Simulation summary

At the r²SCAN+rVV10 shifted to the HSE06 gap level, La6IrBr10 (P-1) shows a calculated onset above band gap of 0.09 eV, an onset of direct absorption at 10 per μm of 1.29 eV, a direct absorption at 589 nm of 12 per μm and an efficiency of an ideal solar cell 0.5 μm thick by direct absorption of 13.5 %.

At the r²SCAN+rVV10 shifted to the HSE06 gap level, Na2Y2ZrSe6 (C2/m) shows a calculated onset above band gap of 0.70 eV, an onset of direct absorption at 10 per μm of 2.89 eV, a direct absorption at 589 nm of 0.00 per μm and an efficiency of an ideal solar cell 0.5 μm thick by direct absorption of 5.4 %.

According to r²SCAN+rVV10 shifted to the HSE06 gap, LaAuSnTe3 (P21/m) has a calculated onset above band gap of 0.46 eV, an onset of direct absorption at 10 per μm of 1.92 eV, a direct absorption at 589 nm of 19 per μm and an efficiency of an ideal solar cell 0.5 μm thick by direct absorption of 18.4 %.

At the r²SCAN shifted to the HSE06 gap level, orthorhombic KCuF₅ (No. 74) shows a calculated onset above band gap of 0.00 eV, an onset of direct absorption at 10 per μm of 2.37 eV, a direct absorption at 589 nm of 0.00 per μm and an efficiency of an ideal solar cell 0.5 μm thick by direct absorption of 15.1 %.

According to r²SCAN+rVV10 shifted to the HSE06 gap, monoclinic Bi₂MnSe₄ (No. 12) has a calculated onset above band gap of 0.41 eV, an onset of direct absorption at 10 per μm of 2.02 eV, a direct absorption at 589 nm of 17 per μm and an efficiency of an ideal solar cell 0.5 μm thick by direct absorption of 21.1 %.

At the r²SCAN shifted to the HSE06 gap level, Ag4(SeO4)I2 (Pna21) shows a calculated onset above band gap of 0.73 eV, an onset of direct absorption at 10 per μm of 3.77 eV, a direct absorption at 589 nm of 0.00 per μm and an efficiency of an ideal solar cell 0.5 μm thick by direct absorption of 7.5 %.

At the r²SCAN shifted to the HSE06 gap with spin–orbit coupling level, rhombohedral TaHTe₂ (No. 160) shows a calculated onset above band gap of 0.53 eV, an onset of direct absorption at 10 per μm of 2.35 eV, a direct absorption at 589 nm of 1.7 per μm and an efficiency of an ideal solar cell 0.5 μm thick by direct absorption of 14.2 %.

At the r²SCAN shifted to the HSE06 gap level, SrCa2SbO6 (P1) shows a calculated onset above band gap of 0.01 eV, an onset of direct absorption at 10 per μm of 2.02 eV and an efficiency of an ideal solar cell 0.5 μm thick by direct absorption of 22.7 %.

According to r²SCAN+U shifted to the HSE06 gap, triclinic Ca₂Cr₃O₈ (No. 2) has a calculated onset above band gap of 0.00 eV, an onset of direct absorption at 10 per μm of 2.42 eV, a direct absorption at 589 nm of 0.00 per μm and an efficiency of an ideal solar cell 0.5 μm thick by direct absorption of 20.0 %.

According to r²SCAN shifted to the HSE06 gap, Bi3CuO6 (P2/m) has a calculated onset above band gap of 0.11 eV, an onset of direct absorption at 10 per μm of 1.69 eV, a direct absorption at 589 nm of 13 per μm and an efficiency of an ideal solar cell 0.5 μm thick by direct absorption of 27.9 %.

According to r²SCAN shifted to the HSE06 gap, Na3U2VSe6 (C2/m) has a calculated onset above band gap of 0.24 eV, an onset of direct absorption at 10 per μm of 0.98 eV, a direct absorption at 589 nm of 6.8 per μm and an efficiency of an ideal solar cell 0.5 μm thick by direct absorption of 20.0 %.

According to r²SCAN+rVV10 shifted to the HSE06 gap, triclinic C₁₅H₉ClN₄O (No. 2) has a calculated onset above band gap of 0.04 eV, an onset of direct absorption at 10 per μm of 2.72 eV, a direct absorption at 589 nm of 0.00 per μm and an efficiency of an ideal solar cell 0.5 μm thick by direct absorption of 7.6 %.